At the HSE06 hybrid DFT level, P_{N} in beta-silicon nitride (6h N site, charge +1, 1 unpaired electron) (remark: its small supercell probably lowers the symmetry) shows an on-site IFC of P (softest axis) of 2.2 eV/Å², a P self-force constant in the principal direction of intermediate stiffness of 29.5 eV/Å² and a maximum principal value of the onsite force-constant tensor Φii of the phosphorus atom of 34.0 eV/Å².
At the DFT (PBEsol) level, P_{C} in 4H-silicon carbide (4H phase, carbon k position, net charge +1 on the defect) shows an on-site IFC of P (softest axis) of 24.5 eV/Å², a P self-force constant in the principal direction of intermediate stiffness of 24.5 eV/Å² and a maximum principal value of the onsite force-constant tensor Φii of the phosphorus atom of 25.1 eV/Å².
According to HSE06 hybrid DFT, zinc-blende InP (F-43m) has an isotropic on-site force constant of P of 10.9 eV/Å².
At the HSE06 hybrid DFT level, P_{Al} in corundum (aluminum oxide) (charge state q = 0) shows an on-site IFC of P (softest axis) of 26.5 eV/Å², a P self-force constant in the principal direction of intermediate stiffness of 26.5 eV/Å² and a maximum principal value of the onsite force-constant tensor Φii of the phosphorus atom of 27.1 eV/Å².
According to HSE06 hybrid DFT, P_{i} in diamond-cubic germanium (Fd-3m) (q = +1) (remark: from a small supercell, whose images affect the defect strongly) has an on-site IFC of P (softest axis) of 6.2 eV/Å², a P self-force constant in the principal direction of intermediate stiffness of 12.3 eV/Å² and a maximum principal value of the onsite force-constant tensor Φii of the phosphorus atom of 15.4 eV/Å².
At the DFT (PBEsol) level, P on O's site in alpha-Ga2O3 (R-3c) (charge -1) shows an on-site IFC of P (softest axis) of 12.6 eV/Å², a P self-force constant in the principal direction of intermediate stiffness of 24.6 eV/Å² and a maximum principal value of the onsite force-constant tensor Φii of the phosphorus atom of 31.5 eV/Å².
According to HSE06 hybrid DFT, P on As's site in zinc-blende AlAs (F-43m) (neutral) has an isotropic on-site force constant of P of 11.6 eV/Å².
According to HSE06 hybrid DFT, P_{N} in w-aluminum nitride (defect charge +1, spin magnetic moment 1 μB) has an on-site IFC of P (softest axis) of 12.8 eV/Å², a P self-force constant in the principal direction of intermediate stiffness of 19.8 eV/Å² and a maximum principal value of the onsite force-constant tensor Φii of the phosphorus atom of 19.8 eV/Å².
At the r2SCAN meta-GGA level, P_{As} in zinc-blende indium arsenide (F-43m) (charge state q = 0) (remark: the host's gap nearly or wholly closes in this functional) shows an isotropic on-site force constant of P of 9.6 eV/Å².
At the DFT (PBEsol) level, P_{Sn} in rutile tin dioxide (q = +1) shows an on-site IFC of P (softest axis) of 15.6 eV/Å², a P self-force constant in the principal direction of intermediate stiffness of 23.0 eV/Å² and a maximum principal value of the onsite force-constant tensor Φii of the phosphorus atom of 28.6 eV/Å².